Calculated properties

PET-MAD-S 1.6 (machine-learned potential) run on Rb4PBr [P-6m2] (remark: without LO-TO splitting) finished: top zone-centre optical mode = 153 cm-1
MACE-MPA-0 (machine-learned potential) run on RuNi3Si4 [Pm] (remark: without LO-TO splitting) finished: top zone-centre optical mode = 384 cm-1
DFT (LDA) run on Ti [P6/mmm, No. 191], (10-10) plane strained biaxially by +3% (remark: without LO-TO splitting) finished: top zone-centre optical mode = 210 cm-1
PET-MAD-S 1.6 (machine-learned potential) run on InAuPdSn [P3m1, No. 156] (remark: without LO-TO splitting) finished: top zone-centre optical mode = 184 cm-1